DFT results

Formula  System  Theory  Lower end of the Ru–Ru bond-length range [Å]  Longest Ru–Ru bond [Å]  Ruthenium–sulfur bond distance to the adsorbate [Å]
Ru(0001), with a quarter layer of O in hcp hollows (2×2)  surface Ru atom (bonded to 9 Ru, and to S of the adsorbate; 1.1 Å below the adsorbate-free surface's top heavy atom) beside intact adsorbed BuSH, coverage 0.99 per nm²  r2SCAN+rVV10  2.60  2.72  2.40